Crystal  System  Method  Remark  Result
InGaZnO4 (amorphous, low density, 4.75 g/cm³)  In atom (neighbours O at 2.04, 2.09, 2.09 and 2.52 Å; H at 1.75 Å; nearest metal Zn at 3.05 Å; 1.75 Å from the defect) at an O vacancy holding two H (charge 0; as two H on metals; the missing O was bonded to 1 In, 1 Ga and 1 Zn; nearest metals Ga at 2.0 Å, Zn at 2.2 Å, In at 2.2 Å, Ga at 3.0 Å and Zn at 3.7 Å)  HSE06 ΔSCF on r2SCAN geometries  not checked against measurements; a learned potential made the glass  core-level In 3d binding-energy shift (relative to its element's mean in the defect-free film) 0.07 eV
amorphous SiO2 after drying, with exposed, strained Si and a free OH coverage of 1.4 per nm²  reaction O-H* + PH3 → O-PH2* + H2, slab cell with a surface area of 1.45 nm²  rev-vdW-DF2//r2SCAN+rVV10  not checked against measurements; one patch of a glass that a learned potential made; other bonds change too; the slab has a lower form  reaction energy (from the separated reactants to the adsorbed products) 0.09 eV; reaction energy (from the separated reactants to the separated products) 0.12 eV; desorption energy of the gaseous product 0.03 eV
a free-standing (111) film of 5 cation layers cut from cubic P-43m HfO2  at -3% biaxial strain, bare, held to its symmetry  r2SCAN+rVV10  not checked against measurements  energy of the equally strained crystal that it was cut from relative to the bulk monoclinic (P21/c) phase without strain 200.2 meV per cation
clean Ru(0001)  O atom (bonded to 3 Ru of the surface) of adsorbed atomic O, θ = 0.99 nm⁻²  r2SCAN ΔSCF on r2SCAN+rVV10 geometries  not checked against measurements  core-level O 1s binding-energy shift (relative to O bonded to 2 H in gaseous H2O, after adding the adsorbate-free surface's work function) -4.53 eV; initial-state part of the O 1s shift (relative to O bonded to 2 H in gaseous H2O, after adding the adsorbate-free surface's work function) 1.92 eV; final-state (screening) part of the O 1s shift (relative to O bonded to 2 H in gaseous H2O, after adding the adsorbate-free surface's work function) -6.45 eV